DFT (r2SCAN) run on Ge4HfZr (Amm2) finished: states at the Fermi level per eV per atom of its element (Hf 5d) = 0.35, states at the Fermi level per eV per atom of its element (Zr 4d) = 0.40, states at the Fermi level per eV per atom of its element (Ge 4s) = 0.052, states at the Fermi level per eV per atom of its element (Ge 4p) = 0.14
DFT (r2SCAN) run on Pd8TiZn2 (Immm) finished: unscreened plasma energy of free electrons = 3.80 eV, least unscreened plasma energy over polarisations = 3.33 eV, plasmonic quality −ε1/ε2 at 633 nm = 0.14, sunlight absorbed by an opaque piece = 37 %, daylight through a 10 nm film = 16 %, width of hyperbolic range = 0.00 eV
DFT (r2SCAN) run on ErSiTi (P4/nmm) finished: mean Bader basin volume (Er) = 17.6 Å³, mean Bader basin volume (Ti) = 13.5 Å³, mean Bader basin volume (Si) = 29.1 Å³
DFT (r2SCAN) run on NiRh4V4 (I4/mmm) finished: bulk modulus = 218 GPa